Computed values

Compound  Symmetry  Case  Theory  Remark  Result
ZrTi7S8  P-6m2  -  GGA-PBEsol  doubtful: the average over energy may be far from the value at the Fermi level itself, and can even change the other way  DOS within ~0.4 eV of EF 0.314 states/eV per atom
C10H8Cl2AgI2N2  P-1  (001) plane strained biaxially by -1.2%  HSE06+D3(BJ)  -  DOS within ~0.4 eV of EF 0.100 states/eV per atom; strain energy 0.290 meV atom⁻¹; mean in-plane stress (negative in compression) -0.301 GPa
Ir5Co7  P3m1  -  TM  not the ground state  DOS within ~0.4 eV of EF 1.110 states/eV per atom; near-EF spin polarization -11.32 %; highest spin moment of any atom 1.810 μB
WHfSSe2Te  P3m1  -  LDA  -  DOS within ~0.4 eV of EF 0.257 states/eV per atom
Ta2Pt9Ni  P4/mmm  -  r²SCAN  -  DOS within ~0.4 eV of EF 0.493 states/eV per atom; near-EF spin polarization -31.61 %; highest spin moment of any atom 1.096 μB
Ti4MnSe8  C2/m  -  SOGGA  -  DOS within ~0.4 eV of EF 0.508 states/eV per atom; near-EF spin polarization -7.35 %; highest spin moment of any atom 3.332 μB
C12H10AgN12  P-1  -  r²SCAN  -  DOS within ~0.4 eV of EF 0.080 states/eV per atom
NbSn4S6Se4  P3m1  -  optB86b-vdW  -  DOS within ~0.4 eV of EF 0.199 states/eV per atom
HfZr2Mg3  I4/mmm  -  GGA-PBEsol  -  DOS within ~0.4 eV of EF 0.746 states/eV per atom
Ti5Sn3  P6_3/mcm  -  TPSS  -  DOS within ~0.4 eV of EF 0.928 states/eV per atom
CoNi4Ru2Si4  P3m1  in the CoNi4Ru2Ge4 lattice  GGA-PBEsol  -  DOS within ~0.4 eV of EF 0.811 states/eV per atom
Ti3Nb4N7  R-3m  -  GAM  -  DOS within ~0.4 eV of EF 0.474 states/eV per atom
NiPd3Au3Al  C2/c  -  GGA-PBEsol  doubtful  DOS within ~0.4 eV of EF 0.538 states/eV per atom
SnSi5CGe5  P3m1  -  GGA-PBEsol  -  DOS within ~0.4 eV of EF 0.125 states/eV per atom
WMo2CrC4  Pmm2  Pmm2 ordered phase, 22% dissimilar pairs  TM  -  DOS within ~0.4 eV of EF 0.260 states/eV per atom
Ta4VW  Pmma  -  LDA  -  DOS within ~0.4 eV of EF 1.237 states/eV per atom
SrMgNiPdSi2  P2/m  -  HSE  -  DOS within ~0.4 eV of EF 0.318 states/eV per atom
DyPtSb  I-4m2  -  rMS-RPBEl  -  DOS within ~0.4 eV of EF 1.343 states/eV per atom; highest spin moment of any atom 4.648 μB
rock-salt ScBi  Fm-3m  -  HSE  -  DOS within ~0.4 eV of EF 0.133 states/eV per atom
Hf3Zr2Se7Te3  P3m1  -  HSE06+D3(BJ)  -  DOS within ~0.4 eV of EF 0.114 states/eV per atom
Mo6Ru7  R-3m  -  HSE  -  DOS within ~0.4 eV of EF 0.775 states/eV per atom
C18H8N4Se2  C2/m  at 1 GPa  vdW-DF2  -  DOS within ~0.4 eV of EF 0.178 states/eV per atom
GaB5P6  P3m1  (10-10) plane strained biaxially by +3%, remaining dimensions unchanged  r²SCAN  -  DOS within ~0.4 eV of EF 0.059 states/eV per atom; strain energy 26.36 meV atom⁻¹; mean in-plane stress (negative in compression) 10.51 GPa
TiNb2AlC2  P6_3/mmc  -  GGA-PBEsol  -  DOS within ~0.4 eV of EF 0.302 states/eV per atom; Voigt–Reuss–Hill shear modulus 134.4 GPa; E_VRH 330.0 GPa; c11 370.1 GPa; c12 110.1 GPa; c13 130.1 GPa
CuGa2Te4  Aem2  -  LDA  -  DOS within ~0.4 eV of EF 0.457 states/eV per atom
In6AlN3As4  R3m  -  mBEEF  -  DOS within ~0.4 eV of EF 0.309 states/eV per atom
Zn2SbTi3O8  R-3m  in the Zn2SbNi3O8 lattice  r²SCAN  -  DOS within ~0.4 eV of EF 0.410 states/eV per atom; Voigt–Reuss–Hill shear modulus 43.47 GPa; E_VRH 123.0 GPa; c11 274.5 GPa; c12 185.5 GPa; c13 233.3 GPa
CoIrPt4Al8  C2/m  -  optPBE-vdW  -  DOS within ~0.4 eV of EF 0.203 states/eV per atom
LaMn2Si2C  P4/mmm  spin-restricted  BLYP  -  DOS within ~0.4 eV of EF 0.784 states/eV per atom; ΔE vs. FM start 1.87 meV per Mn atom
HfNb2MoS8  Imm2  -  r²SCAN+D3(BJ)  -  DOS within ~0.4 eV of EF 0.597 states/eV per atom
VS3  P-1  [100], [010] shear strain component = +3%  rVV10  -  DOS within ~0.4 eV of EF 0.299 states/eV per atom; highest spin moment of any atom 0.926 μB; strain energy 1.479 meV atom⁻¹; shear component of the stress tensor 0.855 GPa
Si6CSn4Ge  P1  -  optB86b-vdW  -  DOS within ~0.4 eV of EF 0.097 states/eV per atom